[r²SCAN+rVV10] monoclinic Ta₂PtSe₄S₂ (#12): interband ε2 averaged over 800–2500 nm = 3.9
[DFT (r2SCAN)] monoclinic V₂CuAl (#11): interband ε2 averaged over 800–2500 nm = 40
[DFT (r2SCAN)] monoclinic CaCoSi₂ (#11): interband ε2 averaged over 800–2500 nm = 22
[DFT (r2SCAN)] monoclinic Co₄RhS₈ (#12): interband ε2 averaged over 800–2500 nm = 19
[DFT (r2SCAN)] monoclinic Sr₃Ir₂C (#15): interband ε2 averaged over 800–2500 nm = 17
[DFT (r2SCAN)] Ti3Co2Sn3 (P-62m): interband ε2 averaged over 800–2500 nm = 38
[DFT (r2SCAN)] tetragonal Ba₂Au₇As (#115): interband ε2 averaged over 800–2500 nm = 35
[DFT (r2SCAN)] tetragonal La₂Pt₄AgZn₃ (#115): interband ε2 averaged over 800–2500 nm = 41
[DFT (r2SCAN)] tetragonal Cu₄Au₃Al (#123): interband ε2 averaged over 800–2500 nm = 49
[DFT (r2SCAN)] ScPd5Au2 (Pbam): interband ε2 averaged over 800–2500 nm = 46
[DFT (r2SCAN)] tetragonal ZrNb₄Ru₅ (#123): interband ε2 averaged over 800–2500 nm = 37
[DFT (r2SCAN)] trigonal CaYGa₂Al₂ (#164): interband ε2 averaged over 800–2500 nm = 23
[DFT (r2SCAN)] V3CrMn2 (P4/mmm): interband ε2 averaged over 800–2500 nm = 34
[DFT (r2SCAN)] monoclinic Ba₂Ga₃Si₂ (#12): interband ε2 averaged over 800–2500 nm = 18
[r²SCAN+rVV10] monoclinic Y₄GeSb₂As (#10): interband ε2 averaged over 800–2500 nm = 18
[DFT (r2SCAN)] hexagonal Mg₄Pd₂GeSi (#187): interband ε2 averaged over 800–2500 nm = 15
[DFT (r2SCAN)] tetragonal Hf₂Nb₂Ru (#139): interband ε2 averaged over 800–2500 nm = 41
[DFT (r2SCAN)] tetragonal Y₂MgSnN (#123): interband ε2 averaged over 800–2500 nm = 11
[DFT (r2SCAN)] monoclinic Pd₂Au₂In (#12): interband ε2 averaged over 800–2500 nm = 11
[DFT (r2SCAN)] orthorhombic HoNiSi₂ (#63): interband ε2 averaged over 800–2500 nm = 20
[DFT (r2SCAN)] TaMo (P4/nmm): interband ε2 averaged over 800–2500 nm = 34
[DFT (r2SCAN)] tetragonal YScPd₂ (#123): interband ε2 averaged over 800–2500 nm = 10
[DFT (r2SCAN)] Rh2FeSi (Cmcm): interband ε2 averaged over 800–2500 nm = 28
[DFT (r2SCAN)] Nd12Re5C15 (P-62m): interband ε2 averaged over 800–2500 nm = 12
[DFT (r2SCAN)] tetragonal VFe₂Ir (#123): interband ε2 averaged over 800–2500 nm = 30
[DFT (r2SCAN)] Ta6Mo5Ir (Immm): interband ε2 averaged over 800–2500 nm = 41
[DFT (r2SCAN)] tetragonal ScZrCo₂ (#123): interband ε2 averaged over 800–2500 nm = 9.1
[DFT (r2SCAN)] monoclinic Hf₂CuAl₃ (#8): interband ε2 averaged over 800–2500 nm = 30
[DFT (r2SCAN)] monoclinic PtSiBi (#12): interband ε2 averaged over 800–2500 nm = 29
[DFT (r2SCAN)] ZrRuSn (P4/nmm): interband ε2 averaged over 800–2500 nm = 19
[DFT (r2SCAN)] tetragonal ScCr₂B₂ (#139): interband ε2 averaged over 800–2500 nm = 29
[DFT (r2SCAN)] tetragonal HfZrCu₂Si₄ (#99): interband ε2 averaged over 800–2500 nm = 24